First-principles data

Compound, Case, Method, Remark, Result
Si dangling bond back-bonded to three O atoms near the SiO2/Si(001) interface, "3.1 Å into the amorphous SiO2 from interface 1, total charge 0, reaction: Si• + HCl → Si-Cl + H", RPBE, one path at one site in one model; not checked against measurements, forward energy barrier 0.39 eV; reverse energy barrier 0.50 eV; reaction energy -0.11 eV
water-solvated [ZnI2(H2O)2] complex, "singlet, tetrahedral structure", ωB97M-V/SMD//B3LYP-D4 with no outer waters, -, Zn partial atomic charge (IAO) 1.37 e; average I ligand charge (IAO) -0.75 e; average net charge per water ligand from IAO population analysis 0.07 e; net atomic charge of the most positive H from IAO population analysis 0.442 e